At the r²SCAN level, orthorhombic PbCa3F2 [#63] shows a m_e* along c of 0.22 m0, an effective mass of electrons along the crystallographic a axis of 0.70 m0 and an electron m* (∥ b) of 2.4 m0. According to r²SCAN, hexagonal KGe3TaO9 [#188] has a shear modulus μ of 38.3 GPa, an elastic modulus (E) of 97.1 GPa, a Poisson coefficient of 0.27, a crystal density of 4.47 g/cc, a bulk modulus (K) of 65.5 GPa and a universal elastic anisotropy (A_U) of 0.41. At the r2SCAN+rVV10 level, C26H36Al2Cl6N2 [P-1] shows an energy above the convex hull of 120 meV atom⁻¹, a cohesive energy of 4.59 eV/atom and a crystal density of 1.46 g/cc. At the HSE level, tetragonal Ag2Sr2SeSF2 [#99] shows a calculated minimum direct band gap of 2.15 eV and a calculated E_g (with SOC) of 2.10 eV. According to r²SCAN, tetragonal InCu4Ti3 [#123] has an energy width ΔE of the hyperbolic window of 0.00 eV and a mean imaginary part of the interband dielectric function from 800 to 2500 nm of 32. According to r2SCAN+rVV10, trigonal Bi2Pb5Te8 [#164] has an average Bader charge of Pb of 0.75 e, an average Bader charge of Bi of 0.78 e and an average Bader charge of Te of -0.67 e. According to r2SCAN+U, triclinic CrVP2O8 [#1] has a magnetization M of 0.03 μB per atom. At the r2SCAN+rVV10 level, orthorhombic K2TeCl5 [#63] shows an interband contribution to ε_2 at 3 eV of 0.02 and an interband contribution to ε_2 at 5 eV of 1.5. According to r²SCAN, tetragonal GaCuPt6 [#123] has an average Bader charge of Pt of -0.26 e, an average Bader charge of Cu of 0.50 e and an average Bader charge of Ga of 1.04 e. At the r²SCAN level, monoclinic YSbF8 [#11] shows an average Bader charge of Y of 2.43 e, an average Bader charge of Sb of 3.42 e and an average Bader charge of F of -0.73 e. According to r2SCAN+rVV10, trigonal La3GeS2 [#164] has an average Bader charge of La of 1.60 e, an average Bader charge of Ge of -1.81 e and an average Bader charge of S of -1.49 e. At the r²SCAN level, orthorhombic Zn2Pt2Hf [#70] shows a mean atomic volume of 16.4 A^3/atom.